First-principles data

| Formula | Symmetry | System | Method | Remark | Result |
|---|---|---|---|---|---|
| monoclinic TeS2 | C2 | 2D form, 2-layer slab | r2SCAN+D3(BJ) | - | mh* (harmonic average over directions) 0.842 m₀ |
| Ir3RhAl6 | P3m1 | neutral Al vacancy (site 1 of 6), 30-atom cell | r2SCAN | doubtful: the result may have an error that comes from the set-up or the analysis | average outward displacement of the defect's nearest neighbors -0.018 Å |
| orthorhombic WReSe4 | Pmmn | - | LDA | - | density of states within about 0.4 eV of the Fermi energy 0.383 states/eV per atom |
| orthorhombic Ti3Pt3GeSi2 | Imm2 | niobium substituting for titanium (Nb_Ti) (site 1 of 2), 1 of 12 replaced | r2SCAN | - | lattice parameter a 4.174 Å; cell parameter along the b axis 12.52 Å; cell parameter along the c axis 5.901 Å; mean dopant–neighbour distance over the 4 closest atoms 2.574 Å; volumetric strain based on volume per atom 0.441 % |